crystal, space group, functional, remark, result
AuAg5F4, "Cm, no. 8", r2SCAN meta-GGA, signs depend on the cell's orientation, frequency-doubling coefficient d13 8.16 pm/V; frequency-doubling coefficient d11 7.48 pm/V; frequency-doubling coefficient d33 4.21 pm/V; frequency-doubling coefficient d12 -2.64 pm/V; frequency-doubling coefficient d31 -2.51 pm/V; frequency-doubling coefficient d32 2.17 pm/V
Ta2Bi2SrO9, "Aea2, no. 41", r2SCAN meta-GGA, signs depend on the cell's orientation, frequency-doubling coefficient d33 -6.27 pm/V; frequency-doubling coefficient d31 -4.21 pm/V; frequency-doubling coefficient d32 0.20 pm/V
SrGe4O9, "P321, no. 150", r2SCAN meta-GGA, signs depend on the cell's orientation, frequency-doubling coefficient d11 -0.15 pm/V
AgCa2SbS4, "Fmm2, no. 42", r2SCAN meta-GGA, signs depend on the cell's orientation, frequency-doubling coefficient d32 -20.4 pm/V; frequency-doubling coefficient d31 -14.3 pm/V; frequency-doubling coefficient d33 -1.98 pm/V
ScBiS3, "R3c, no. 161", r2SCAN meta-GGA, signs depend on the cell's orientation, frequency-doubling coefficient d33 -8.24 pm/V; frequency-doubling coefficient d31 0.91 pm/V; frequency-doubling coefficient d22 0.22 pm/V
CrO3, "Ama2, no. 40", r2SCAN meta-GGA, signs depend on the cell's orientation, frequency-doubling coefficient d31 9.29 pm/V; frequency-doubling coefficient d32 0.68 pm/V; frequency-doubling coefficient d33 -0.32 pm/V
Bi2Ni4Ti3Sb2, "I-42m, no. 121", r2SCAN meta-GGA, signs depend on the cell's orientation, frequency-doubling coefficient d14 -106 pm/V
Y2Si3O3N4 melilite, -, r2SCAN meta-GGA, signs depend on the cell's orientation, frequency-doubling coefficient d14 -2.69 pm/V
ZnMoTeO6, P21212, r2SCAN meta-GGA, signs depend on the cell's orientation, frequency-doubling coefficient d14 6.36 pm/V
HgMgSeS, "R3m, no. 160", r2SCAN meta-GGA, signs depend on the cell's orientation, frequency-doubling coefficient d33 -48.2 pm/V; frequency-doubling coefficient d22 44.2 pm/V; frequency-doubling coefficient d31 -21.7 pm/V
chalcopyrite BeGeN2, -, r2SCAN meta-GGA, signs depend on the cell's orientation, frequency-doubling coefficient d14 3.97 pm/V
ordered Ga0.2Al0.8P, "Imm2, no. 44", r2SCAN meta-GGA, signs depend on the cell's orientation, frequency-doubling coefficient d31 20.9 pm/V; frequency-doubling coefficient d32 -20.1 pm/V; frequency-doubling coefficient d33 0.46 pm/V
BaGa2As2O7, R32, r2SCAN meta-GGA, signs depend on the cell's orientation, frequency-doubling coefficient d11 -2.24 pm/V
Al2Mg2BaN4, "Cm, no. 8", r2SCAN meta-GGA, signs depend on the cell's orientation, frequency-doubling coefficient d12 7.50 pm/V; frequency-doubling coefficient d11 -4.89 pm/V; frequency-doubling coefficient d33 -4.59 pm/V; frequency-doubling coefficient d13 -2.86 pm/V; frequency-doubling coefficient d31 -2.60 pm/V; frequency-doubling coefficient d32 -0.38 pm/V
chalcopyrite-type ZnGeP2, -, r2SCAN meta-GGA, signs depend on the cell's orientation, frequency-doubling coefficient d14 83.1 pm/V
Ag2IF·H2O, "P21, no. 4", r2SCAN meta-GGA, signs depend on the cell's orientation, frequency-doubling coefficient d14 -1.81 pm/V; frequency-doubling coefficient d16 -0.94 pm/V; frequency-doubling coefficient d22 -0.91 pm/V; frequency-doubling coefficient d23 -0.20 pm/V
In2ZnTeSe3, "P1, no. 1", r2SCAN meta-GGA, signs depend on the cell's orientation, frequency-doubling coefficient d33 -4.40 pm/V; frequency-doubling coefficient d23 -4.15 pm/V; frequency-doubling coefficient d11 -1.82 pm/V; frequency-doubling coefficient d12 0.30 pm/V
hexagonal Ga2S3, P61, r2SCAN meta-GGA, signs depend on the cell's orientation, frequency-doubling coefficient d33 -19.4 pm/V; frequency-doubling coefficient d31 6.77 pm/V
CuAuAl2Te4, I-4, r2SCAN meta-GGA, signs depend on the cell's orientation, frequency-doubling coefficient d14 -61.5 pm/V; frequency-doubling coefficient d31 -3.53 pm/V
AgBaPS4, "I-4, no. 82", r2SCAN meta-GGA, signs depend on the cell's orientation, frequency-doubling coefficient d31 15.2 pm/V; frequency-doubling coefficient d14 13.1 pm/V
rhombohedral Zn3B7O13Cl boracite, -, r2SCAN meta-GGA, signs depend on the cell's orientation, frequency-doubling coefficient d22 -0.84 pm/V; frequency-doubling coefficient d33 0.44 pm/V; frequency-doubling coefficient d31 0.25 pm/V
BeSnN2, I-42d, r2SCAN meta-GGA, signs depend on the cell's orientation, frequency-doubling coefficient d14 1.42 pm/V
GaAlSe3, Cmc21, r2SCAN meta-GGA, signs depend on the cell's orientation, frequency-doubling coefficient d33 11.9 pm/V; frequency-doubling coefficient d32 -4.82 pm/V; frequency-doubling coefficient d31 -2.56 pm/V
24R-SiC, -, r2SCAN meta-GGA, signs depend on the cell's orientation, frequency-doubling coefficient d33 11.1 pm/V; frequency-doubling coefficient d31 -5.64 pm/V; frequency-doubling coefficient d22 -1.97 pm/V
V2Bi4O11, "Cm, no. 8", r2SCAN meta-GGA, signs depend on the cell's orientation, frequency-doubling coefficient d33 -9.45 pm/V; frequency-doubling coefficient d11 7.32 pm/V; frequency-doubling coefficient d32 -6.08 pm/V; frequency-doubling coefficient d12 5.25 pm/V; frequency-doubling coefficient d31 3.10 pm/V; frequency-doubling coefficient d13 -2.15 pm/V
ZnGeTeO6, "P312, no. 149", r2SCAN meta-GGA, signs depend on the cell's orientation, frequency-doubling coefficient d22 -1.19 pm/V
orthorhombic SiP, -, r2SCAN meta-GGA, signs depend on the cell's orientation, frequency-doubling coefficient d32 -3.45 pm/V; frequency-doubling coefficient d31 -2.94 pm/V; frequency-doubling coefficient d33 0.14 pm/V
ordered Mg0.2Cd0.8S, "I-4, no. 82", r2SCAN meta-GGA, signs depend on the cell's orientation, frequency-doubling coefficient d14 8.46 pm/V; frequency-doubling coefficient d31 6.26 pm/V
CuAg2AsO4, "P1, no. 1", r2SCAN meta-GGA, signs depend on the cell's orientation, frequency-doubling coefficient d23 43.6 pm/V; frequency-doubling coefficient d16 40.0 pm/V; frequency-doubling coefficient d31 11.1 pm/V; frequency-doubling coefficient d14 -3.27 pm/V
CrY2O6, "I-42m, no. 121", r2SCAN meta-GGA, signs depend on the cell's orientation, frequency-doubling coefficient d14 -0.11 pm/V
Ga2ZnSe3S, "P1, no. 1", r2SCAN meta-GGA, signs depend on the cell's orientation, frequency-doubling coefficient d16 1.65 pm/V; frequency-doubling coefficient d11 -1.00 pm/V; frequency-doubling coefficient d33 -0.90 pm/V; frequency-doubling coefficient d12 -0.38 pm/V
Sr3GeO5, P-43m, r2SCAN meta-GGA, signs depend on the cell's orientation, frequency-doubling coefficient d14 3.57 pm/V